At the HISS level, tetragonal FeIr$_2$Pt (100) (space group I$\bar{4}$m2, tetragonal) (slab thickness = 7.6 Å) (remark: doubtful) shows a vacuum work function of 5.1 eV.

According to WC, ScNi2Sb (space group Fm-3m) has an electronic DOS in a window of about ±0.4 eV centered on the Fermi energy of 0.483 states/eV per atom.